Calculated properties

[r2SCAN+U shifted to the HSE06 gap] triclinic Ni15O28 (P-1, No. 2): refractive index at long wavelengths = 2.74, electronic permittivity = 7.51, refractive index at 589 nm = 3.06, birefringence at long wavelengths = 0.617, birefringence at 589 nm = 0.803, onset of direct absorption at 1 per μm = 2.28 eV
[r2SCAN shifted to the HSE06 gap] monoclinic RbNaTlF3 (P2_1/m, No. 11): refractive index at long wavelengths = 1.65, electronic permittivity = 2.74, refractive index at 589 nm = 1.70, birefringence at long wavelengths = 0.130, birefringence at 589 nm = 0.185, Abbe number = 17